Within r2SCAN, CuIn2S4 (space group Fd-3m, #227) is found to have a minimum over directions of the r2SCAN phonon-limited resistivity ρ at 300 K of 42.91 μΩ cm.
Within r2SCAN, ScHf5N5 (space group C2/m, #12) is found to have a minimum over directions of the r2SCAN phonon-limited resistivity ρ at 300 K of 30.04 μΩ cm.
Within r2SCAN, ScHfB4 (space group C2/m, #12) is found to have a minimum over directions of the r2SCAN phonon-limited resistivity ρ at 300 K of 7.92 μΩ cm, a resistivity ratio of the least conductive to the most conductive direction at the r2SCAN level of 1.46, a ρph(77 K) from Ziman's formula with r2SCAN of 0.45 μΩ cm, a phonon-limited temperature coefficient of resistivity α (r2SCAN, 300 K) of 0.537 % per K, a Drude relaxation time at 300 K (r2SCAN) of 22.7 fs and a Drude plasma frequency calculated with r2SCAN of 4.88 eV.
Ti4B2C2O (space group P-6m2, #187) was studied in r2SCAN, where its minimum over directions of the r2SCAN phonon-limited resistivity ρ at 300 K equals 20.45 μΩ cm.
PrNi2Pd2Al (space group Cmmm, #65) was studied in r2SCAN, where its minimum over directions of the r2SCAN phonon-limited resistivity ρ at 300 K equals 10.59 μΩ cm.
Within r2SCAN, DyLuZn2Ga2 (space group P3m1, #156) is found to have a minimum over directions of the r2SCAN phonon-limited resistivity ρ at 300 K of 12.86 μΩ cm, a resistivity ratio of the least conductive to the most conductive direction at the r2SCAN level of 3.86, a ρph(77 K) from Ziman's formula with r2SCAN of 2.87 μΩ cm, a phonon-limited temperature coefficient of resistivity α (r2SCAN, 300 K) of 0.357 % per K, a Drude relaxation time at 300 K (r2SCAN) of 39.3 fs and a Drude plasma frequency calculated with r2SCAN of 2.70 eV.
Within r2SCAN, Pt2Ga3 (space group P-3m1, #164) is found to have a minimum over directions of the r2SCAN phonon-limited resistivity ρ at 300 K of 18.21 μΩ cm, a resistivity ratio of the least conductive to the most conductive direction at the r2SCAN level of 2.24, a ρph(77 K) from Ziman's resistivity formula of 4.73 μΩ cm, a phonon-limited temperature coefficient of resistivity α (r2SCAN, 300 K) of 0.344 % per K, a Drude relaxation time at 300 K (r2SCAN) of 7.4 fs and a Drude plasma frequency calculated with r2SCAN of 5.43 eV.
Within r2SCAN, HoPdGa (space group Pnma, #62) is found to have a minimum over directions of the r2SCAN phonon-limited resistivity ρ at 300 K of 33.31 μΩ cm.
NdB2C (space group Pbam) was studied in r2SCAN, where its minimum over directions of the r2SCAN phonon-limited resistivity ρ at 300 K equals 26.82 μΩ cm, its resistivity ratio of the least conductive to the most conductive direction at the r2SCAN level equals 1.89, its ρph(77 K) from Ziman's formula with r2SCAN equals 3.47 μΩ cm, its phonon-limited temperature coefficient of resistivity α (300 K) equals 0.469 % per K, its Drude relaxation time at 300 K (r2SCAN) equals 11.4 fs and its Drude plasma frequency calculated with r2SCAN equals 3.40 eV.
Within r2SCAN, Ta9W (space group P4/m, #83) is found to have a minimum over directions of the r2SCAN phonon-limited resistivity ρ at 300 K of 15.11 μΩ cm, a resistivity ratio of the least conductive to the most conductive direction at the r2SCAN level of 1.42, a ρph(77 K) from Ziman's formula with r2SCAN of 3.45 μΩ cm, a phonon-limited temperature coefficient of resistivity α (r2SCAN, 300 K) of 0.351 % per K, a Drude relaxation time at 300 K (r2SCAN) of 5.3 fs and a Drude plasma frequency calculated with r2SCAN of 7.00 eV.
Within r2SCAN, CaPt2AuB (space group P4mm) is found to have a minimum over directions of the r2SCAN phonon-limited resistivity ρ at 300 K of 7.42 μΩ cm, a resistivity ratio of the least conductive to the most conductive direction at the r2SCAN level of 1.04, a ρph(77 K) from Ziman's formula with r2SCAN of 1.31 μΩ cm, a phonon-limited temperature coefficient of resistivity α (r2SCAN, 300 K) of 0.383 % per K, a Drude relaxation time at 300 K of 37.7 fs and a Drude plasma frequency calculated with r2SCAN of 4.12 eV.
Within r2SCAN, CuRhTe2 (space group P-3m1, #164) is found to have a minimum over directions of the r2SCAN phonon-limited resistivity ρ at 300 K of 33.18 μΩ cm, a resistivity ratio of the least conductive to the most conductive direction at the r2SCAN level of 1.26, a ρph(77 K) from Ziman's formula with r2SCAN of 6.84 μΩ cm, a phonon-limited temperature coefficient of resistivity α (r2SCAN, 300 K) of 0.349 % per K, a Drude relaxation time at 300 K (r2SCAN) of 9.3 fs and a Drude plasma frequency calculated with r2SCAN of 3.84 eV.